Calculated properties

* cubic yttrium(III) oxide (space group Ia-3, cubic), Fe_Y, on the Y site with 6 O neighbours at a mean 2.28 Å, net spin 4 μB at charge -1 and 3 μB at charge -2, in a metastable form at charge -1: HISS + one-dimensional multiphonon theory with HSE06 coupling (remark: a real capture probably passes through an excited state; such values missed their lab check badly, and real capture can be far faster) direct multiphonon capture cross-section at 300 K (electron capture at charge -1) 3.6e-20 cm²
* monoclinic HfO2 (space group P21/c), W on Hf's site next to interstitial H, net spin 2 μB at charge +1 and 1 μB at charge 0, in a metastable form at charge +1: HISS + one-dimensional multiphonon theory with HSE06 coupling (remark: the carrier changes its orbital on the way; one vibration describes it poorly; the host also self-traps holes; such values missed their lab check badly, and real capture can be far faster) direct multiphonon capture cross-section at 300 K (hole capture at charge 0) 8e-18 cm²